Computed values

Li4Tb3Sn4 in #71, (011) surface plane
functional: DFT (r2SCAN)
remark: on (011), N next to Li and Tb, H to Sn and Tb
E_FS(NH3 dissociation, adjacent fragments, r²SCAN): -1.04 eV

Sc3AsS2 in #71, (103) surface plane
functional: DFT (r2SCAN)
remark: on (103), next to Sc
E_FS(NH3 dissociation, adjacent fragments, r²SCAN): -0.01 eV